Mn6Ni16Ge7 (Fm-3m), Pb substituting for Ge (site 1 of 2), 1 in 7 by DFT (PBEsol) (remark: doubtful: the average over energy may be far from the value at the Fermi level itself, and can even change the other way) => electron spin polarization in an energy window around E_F -12.79 %